Computed values

[BLYP] Ti3AuAl2(010) surface in Cmmm, d_slab = 5.9 Å (remark: doubtful: it includes the strain energy of another functional's geometry): surface energy γ = 1.31 J/m²